Calculated properties

## imiterite HgAg<sub>2</sub>S<sub>2</sub>(010) slab, 11.8 Å thick
DFT-r2SCAN results
surface energy: 0.5 J/m2